First-principles data

formula & space group & system & method & result \\
\hline
3R-MoSe2 & - & -3% uniaxial deformation along [11-20] & HSE06+D3 & ⟨ε⊥⟩ 0.659 % \\
In2Al2P3As & P-4m2 & +3% uniaxial strain along [110] & DD-r²SCANH & calculated direct band gap 2.029 eV \\